Computed values

compound & system & method & remark & stable charge state across the 4H-SiC band gap [e] \\
\hline
O dangling bond (backed by one Si) with F in place of the O near the interface of SiO2 on the polar faces of 4H-SiC & 3.3 Å into the amorphous SiO$_{2}$ from interface 1, the Si face (0001) of 4H-SiC against SiO$_{2}$ & r2SCAN meta-GGA & one site in one model; shallow levels aren't counted & 0.00 \\